Hf3PdCu2Al3 [P-62m, hexagonal] / r2SCAN / elastic constant (C11) 240 GPa / elastic constant (C12) 88.8 GPa / elastic constant (C13) 112 GPa / elastic constant (C33) 219 GPa / elastic constant (C44) 108 GPa
KCr5Te8 [C2/m] / r²SCAN+rVV10 / elastic constant (C11) 59.5 GPa / elastic constant (C12) 22.8 GPa / elastic constant (C13) 28.3 GPa / elastic constant (C22) 83.0 GPa / elastic constant (C23) 27.6 GPa / elastic constant (C33) 58.4 GPa
CsAc(CO3)2 [C2/c, monoclinic] / r2SCAN / elastic constant (C46) -0.5 GPa
BaAuF [Cmcm, orthorhombic] / r²SCAN+rVV10 (remark: elastically unstable) / elastic constant (C44) 31.1 GPa / elastic constant (C55) 19.3 GPa / elastic constant (C66) -39.5 GPa